DFT results

Calculations on a Sn-on-Zn substitution neighboring a vacant Zn site in zincite (ZnO) (charge +2, spin 1, about Cs symmetry, nucleus: Zn with 4 O at 1.94 to 2.02 Å, 2.02 Å from the atom with the most spin, mean of 2 alike) with PBEsol on HSE06 geometries (remark: the isotropic part lacks core polarization) yield a ⁶⁷Zn Fermi contact parameter a of -7.30 MHz and an axial hyperfine parameter b(⁶⁷Zn) (where A∥ = a + 2b) of 1.00 MHz.
Calculations on a Sn-on-Ga substitution neighboring a vacant Ga site in monoclinic ZnGaInO4 in No. 10 (Ga and Zn ordered in rows, charge -1, spin 1/2, about C1 symmetry, nucleus: Zn with 4 O at 1.91 to 1.98 Å, 2.3 Å from the atom with the most spin) with DD-PBE0 on HSE06 geometries (remark: this charge is never the stable one; the isotropic part lacks core polarization) yield a ⁶⁷Zn Fermi contact parameter a of -25.4 MHz and an axial hyperfine parameter b(⁶⁷Zn) (where A∥ = a + 2b) of 3.12 MHz.